SV [P6₃/mmc, No. 194], bands: r2scan, kelvin: 600; r²SCAN+DMFT on the frontier bands at 600 K, paramagnetic; screened local moment along a single axis in paramagnetic frontier-band DMFT: 2.8 μB